crystal  space group  theory  calculated band gap [eV]
trigonal thallium nitrite  P3_121  PBEsol  1.30
Cs3SbO4  Imm2  B1WC  4.26
orthorhombic Nb2In  Cmcm  rev-vdW-DF2  0.00
monoclinic PbZrSi2O7  C2  GW (G0W0 from HSE06)  5.88